First-principles data

Formula & System & Theory & Remark & Result \\
\hline
reaction Ni(Cp)* + H* → Ni* + CpH* on Al-terminated NiAl(100) & - & RPBE//rev-vdW-DF2 & the saddle is only one stage's, and another may be higher; DFT didn't follow the whole path & E$_{act}$ vs. separately adsorbed reactants 1.58 eV \\
O-assisted conversion of cod* into cyclo[CCH$_2$CH$_2$CHCHCH$_2$CH$_2$CH]* + OH* on Rh(100) & cod: 1,5-cyclooctadiene & optB88-vdW//rev-vdW-DF2 & the same calculation in rev-vdW-DF2 missed its lab check & E$_{act}$ vs. separately adsorbed reactants 0.93 eV \\
surface reaction Si$_2$H$_6$(ads) + F(ads) → SiH$_3$SiH$_2$(ads) + HF(ads) on Ir(211) bearing 12.8 preadsorbed F per nm² & slab cell with a surface area of 1.09 nm² & rev-vdW-DF2 & this method missed its lab check on clean surfaces' barriers; the layer rearranges into a higher form than its reference, and a lower one may exist; a pose with a barely broken bond is lower; an adsorbed state may be short-lived; it may split as it lands; an earlier saddle may be higher; the top lies below the separated reactants or products & E$_{act}$ vs. separately adsorbed reactants -0.33 eV \\
reaction Hf(N(CH3)2)CpN* + H* → HfCpN* + HN(CH3)2* on Hf/N-terminated HfN(100) & - & rev-vdW-DF2 & this method missed its lab check; the saddle is only one stage's, and another may be higher; DFT didn't follow the whole path & E$_{act}$ vs. separately adsorbed reactants 2.13 eV \\
surface reaction RuOF$_4$(ads) + H(ads) → RuOF$_3$(ads) + HF(ads) on Ru(0001) bearing 11.8 preadsorbed H per nm² & slab cell with a surface area of 1.02 nm² & RPBE//rev-vdW-DF2 & the barrier may be too low, as DFT didn't follow the whole path; DFT didn't follow the whole path & E$_{act}$ vs. separately adsorbed reactants 0.78 eV \\
reaction Co(tmeda)Cl2* + Si* → Co(tmeda)Cl* + SiCl* on Si-terminated CoSi2(111) & tmeda: tetramethylethylenediamine & rev-vdW-DF2 & this method missed its lab check; the barrier may be too low, as DFT didn't follow the whole path; a lower minimum lies just before the saddle; the top lies below the separated reactants or products & E$_{act}$ vs. separately adsorbed reactants -0.15 eV \\
the reaction AlH(CH3)2* + RuF5* → AlH(CH3)2F* + RuF4* on Al/Ru-terminated RuAl(110) & - & optB88-vdW//rev-vdW-DF2 & the same calculation in rev-vdW-DF2 missed its lab check; close to its periodic image, so may depend on the cell's size; only an estimate, as no saddle converged & E$_{act}$ vs. separately adsorbed reactants 0.97 eV \\
surface reaction N$_2$H$_4$(ads) + Cl(ads) → NH$_2$NH(ads) + HCl(ads) on Mo(321) bearing 7.2 preadsorbed Cl per nm² & slab cell with a surface area of 1.11 nm² & RPBE//rev-vdW-DF2 & the barrier may be too high, as the path starts above the reactants' lowest state & E$_{act}$ vs. separately adsorbed reactants 1.65 eV; reverse barrier height, E$_b$,rev, from products at infinite separation on the surface 0.37 eV \\
reaction HfCpCl3* + SiCl3* → HfCpCl2* + SiCl4* on Si-terminated HfSi(210) (axes b < c < a) & - & r²SCAN+rVV10//rev-vdW-DF2 & the same calculation in rev-vdW-DF2 missed its lab check; the top lies below the separated reactants or products & E$_{act}$ vs. separately adsorbed reactants 1.43 eV \\
*SiH$_4$ + *Cl → *SiH$_3$ + *HCl on tetragonal MoSi$_2$(112), Si-terminated, with 8.1 Cl/nm² preadsorbed & slab cell with a surface area of 1.24 nm² & RPBE//rev-vdW-DF2 & the surface itself rearranges; the layer has a lower arrangement that the search missed; the barrier may be too high, as the path starts above the reactants' lowest state; the layer rearranges into a higher form than its reference, and a lower one may exist; may include a further rebuilding of the surface & E$_{act}$ vs. separately adsorbed reactants 2.32 eV \\
reaction AlH$_3$* + CuCl* → AlH$_3$Cl* + Cu* on Al/Cu-terminated η2-CuAl(001) (axes b < c < a) & - & r²SCAN+rVV10//rev-vdW-DF2 & the same calculation in rev-vdW-DF2 missed its lab check; a lower path, on which other bonds change too, may exist & E$_{act}$ vs. separately adsorbed reactants 0.68 eV \\
reaction Al(N(CH3)2)2* + ZrCpCl3* → Al(N(CH3)2)2Cl* + ZrCpCl2* on Al-terminated D023-ZrAl3(110) & - & r²SCAN+rVV10//rev-vdW-DF2 & the same calculation in rev-vdW-DF2 missed its lab check & E$_{act}$ vs. separately adsorbed reactants 0.41 eV \\